We ran PBE on a neutral vacant Te site (Vac_Te) (site 2 of 2) in ordered ZnS0.25Se0.25Te0.5 (P3m1, #156) (32 atoms per supercell, pure elements as reference) and found that its formation energy E_f is 2.64 eV.
We ran LDA on the (11-20) surface of MgBi (P-6m2) (7.3 Å film) and found that its DOS near EF (about ±0.2 eV) is 0.371 states/eV per atom.
When a neutral vacant Pt site (Vac_Pt) (next to 2 Li, 8 Pt and 2 Zn) in LiPt6Zn (P4/mmm, #123) (32-atom supercell) is calculated with r2SCAN, the DOS near EF (about ±0.4 eV) is 0.646 states/eV per atom.
We ran r2SCAN+rVV10 on ordered Sn0.25Si0.25Ge0.5S2 (C2, #5) (remark: doubtful: it includes the strain energy of another functional's geometry) and found that its formation enthalpy is -0.49 eV/atom.
We ran r2SCAN on the alpha-moly disilicide (110) surface (film thickness 11.3 Å) and found that its density of states at the Fermi level is 0.271 states/eV per atom.
We ran PBEsol on the (001) surface of rock-salt LuS (Fm-3m) (10.6 Å film) and found that its surface energy is 0.77 J m⁻².
When a slab model of the (11-20) surface of CoAg (≈8-Å-thick layer) is calculated with PBEsol, the net spin moment is 0.83 μ_B/atom.
We ran HSE06@PBE on the In2AlSb3 (11-20) surface (P3m1, #156) (film thickness 6.8 Å) and found that its electron affinity is 4.31 eV.
We ran MACE-MPA-0 (machine-learned potential) on ordered ScZnIn0.5Ga0.5O4 (Cm, #8) and found that its formation enthalpy is -2.32 eV/atom.
We ran PBEsol on a neutral vacant Si site (Vac_Si) in ordered Ge1.5Si1.5N4 (P31c, #159) (28-atom supercell) and found that its net spin magnetisation per cell is 4 μB.
When the ordered Ga0.5Al0.5 (10-10) surface (R-3m, #166) (film thickness 5.0 Å) is calculated with RPBE, the work function is 3.88 eV.
We ran PBE on the ullmannite-type NiSbSe (001) surface (film thickness 12.1 Å) and found that its DOS near EF (about ±0.2 eV) is 0.465 states/eV per atom.
When the NbVN2 (11-20) surface (P-6m2, #187) (film thickness 8.6 Å) is calculated with PW91, the work function is 4.08 eV.
When MgVPO6 (Cm) is calculated with LDA, the orientationally averaged electronic relative permittivity εr,∞ is 3.615 and the directionally averaged long-wavelength refractive index is 1.901.
When S at the Se position (S_Se) in CrNiSe2 (P-3m1, #164) (1 out of 18) is calculated with PBEsol, the DOS near EF (about ±0.4 eV) is 0.616 states/eV per atom, the near-EF spin polarization is 39.50 %, the net spin magnetisation per cell is 21.03 μB and the largest on-site spin moment is 2.626 μB.
We ran AM05 on a neutral native O interstitial (O_i) in rutile titanium(IV) oxide (P4_2/mnm, #136) (O-rich environment, 24 atoms per supercell) (remark: doubtful: it includes the strain energy of another functional's geometry) and found that its formation energy E_f is 1.90 eV.
We ran PBE+D3(BJ) on the rock-salt zinc monoxide (001) surface (film thickness 8.5 Å) and found that its surface energy is 0.99 J m⁻².
When the mitrofanovite Pt3Te4 (10-11) surface (R-3m, #166) (film thickness 10.4 Å) is calculated with PBE, the average distance from each atom to its closest neighbor is 2.630 Å, the slab thickness between the outermost nuclei is 9.670 Å and the shortest interatomic distance is 2.599 Å.
We ran SevenNet-l3i5+D3(BJ) (machine-learned potential) on Sb at the Se position (Sb_Se) (site 3 of 4) in TiSnSe4 (P3m1, #156) (1 out of 16) and found that its energy of substitution is 1.53 eV.
When the In2GaAs3 (100) surface (Imm2, #44) (film thickness 6.4 Å) is calculated with PBEsol (remark: doubtful: it includes the strain energy of another functional's geometry), the surface energy is 0.65 J m⁻².
When SnGeSi4 (P-1, #2) is calculated with HSE06@PBE, the calculated maximum gap around the Fermi energy is 0.980 eV and the calculated E_LUMO − E_HOMO is 0.980 eV.
We ran LDA (VWN) on a 2D sheet of CdI2-type iron dibromide (P-3m1, #164) (4-layer) and found that its calculated bandgap energy is 0.00 eV.
When SrAlSnH (P3m1, #156) is calculated with SCAN, the calculated minimum vertical band gap is 1.377 eV.
When the (001) surface of EuO (Fm-3m) (5.1 Å film) is calculated with LDA, the largest on-site spin moment is 7.090 μB.
When the TiNbRu2 (110) surface (Fm-3m, #225) (film thickness 8.7 Å) is calculated with PBEsol, the surface energy is 2.37 J m⁻².
When a sheet of TiSnSe2S2 is calculated with PBE, the average distance from each atom to its closest neighbor is 2.544 Å, the thickness t measured between outermost atomic centres is 3.253 Å, the a is 3.578 Å, the length of lattice vector b is 6.507 Å, the mean separation ⟨d⟩ between sulfur and its 3 closest neighbors is 2.520 Å and the mean separation ⟨d⟩ between selenium and its 3 closest neighbors is 2.672 Å.
When a neutral Sn-on-Si antisite (Sn_Si) (next to 3 Si and 1 Sn) in SnSi2 (C2/m, #12) (Sn-rich environment, 36 atoms per supercell) is calculated with RPBE (remark: doubtful: it includes the strain energy of another functional's geometry), the formation energy E_f is 0.51 eV.
When SiO2 (amorphous) is measured, the electron affinity is 0.9 eV (300 K, approximate). When the (010) surface of SiO2 (silicon(IV) oxide) (Pna2_1, #33) (film thickness 7.0 Å) is calculated with r2SCAN, the electron affinity is 4.07 eV.
We ran LDA on the YSc3InN5 (110) surface (I4mm, #107) (film thickness 6.9 Å) and found that its VBM depth below vacuum is 3.85 eV.
When the Ni2Cu3 (001) surface (C2/m, #12) (film thickness 4.0 Å) is calculated with EAM (force field), the surface energy is 2.08 J m⁻².
We ran r2SCAN on Si at the N position (Si_N) in YN (yttrium(III) nitride) (P6_3/mmc, #194) (1 out of 24) and found that its energy of substitution is 5.96 eV.
When zinc-blende gallium(III) antimonide (F-43m, #216) is calculated with LDA, the volume per atom is 27.8 A^3/atom.